[DD-RSH-CAM] Ga3AlP4 (P-43m), As on Ga's site, an ordered alloy: zero-phonon line energy E_ZPL for capture of a hole by the defect with charge 0 = 1.36 eV, lattice relaxation energy for hole capture by the 0 charge state = 0.17 eV, average vibrational quantum for hole capture by a center of charge 0 = 40 meV, lower-bound estimate of the Huang–Rhys parameter S for hole trapping in charge state 0 = 4.3, classical barrier for nonradiative hole capture in charge state 0 = 2.05 eV, emission peak energy for radiative hole capture in charge state 0 = 1.19 eV
[r²SCAN with HSE06 band edges] ordered Sc₀.₁₂₅Al₀.₈₇₅N (Cm), Arᵢ defect, atomically ordered alloy (remark: the carriers may be the host's own; a lower state may be missing; a charge may not be stable; not converged with the cell's size): ZPL position for electron capture by a center of charge +1 = 3.42 eV, Franck-Condon shift dFC for capture of an electron by a center of charge +1 = 1.00 eV, mean phonon energy Eph for capture of an electron by the +1 charge state = 75 meV, lower limit of the Huang-Rhys parameter for electron capture at q = +1 = 13.4, classical energy barrier to non-radiative electron capture by the defect in charge state +1 = 1.46 eV, PL band width W(300 K) for electron capture by the +1 state = 0.68 eV
[DD-RSH-CAM] silicon carbodiimide nitride (Si₂CN₄) (Aea2), Ni_Si defect (remark: this method missed its lab check on levels): ZPL position for electron capture by a center of charge -1 = 4.39 eV, Franck-Condon shift dFC for capture of an electron by a center of charge -1 = 1.01 eV, mean phonon energy Eph for capture of an electron by the -1 charge state = 112 meV, classical energy barrier to non-radiative electron capture by the defect in charge state -1 = 2.83 eV, PL band maximum ħω_max for radiative capture of a CBM electron in charge state -1 = 3.38 eV, PL band width W(300 K) for electron capture by the -1 state = 0.80 eV
[r²SCAN with HSE06 band edges] rutile magnesium fluoride, Ruᵢ defect (remark: a lower state may be missing; an unsure finite-size correction): zero-phonon line energy E_ZPL for capture of a hole by the defect with charge +1 = 5.02 eV, lattice relaxation energy for hole capture by the +1 charge state = 2.45 eV, average vibrational quantum for hole capture by a center of charge +1 = 50 meV, lower-bound estimate of the Huang–Rhys parameter S for hole trapping in charge state +1 = 49.2, classical barrier for nonradiative hole capture in charge state +1 = 0.67 eV, full width at half maximum of the emission band at 300 K for hole capture at charge +1 = 0.95 eV